Simulation summary

| compound | symmetry | functional | 3d-projected electron count per Zn site in the occupied bands | VBM-referenced center of mass of the occupied Zn 3d partial DOS [eV] | 2p-projected electron count per C site in the occupied bands | VBM-referenced center of mass of the occupied C 2p partial DOS [eV] | 2p-projected electron count per O site in the occupied bands | VBM-referenced center of mass of the occupied O 2p partial DOS [eV] |
|---|---|---|---|---|---|---|---|---|
| C4H12N4O7Zn | P-1 | r2SCAN+rVV10 | 10 | -4.38 | 2.8 | -4.81 | 4.5 | -3.31 |